{"compound": "Q³ α-cristobalite SiO2(101) surface (4.9 SiOH nm⁻²)", "system": "band of the O-H stretch of weakly hydrogen-bonded OH bonded to In and Si (one mode per cell) at the reacting site after the step O-SiMe3* + InMe3 → O-InMe2* + SiMe4 (earlier: SiMe3(NMe2) binds at O-H and loses NMe2 as HNMe2), cell area 1.6 nm²", "method": "rev-vdW-DF2", "remark": "the product may have lower forms", "average bond length for the stretching mode [Å]": 0.986}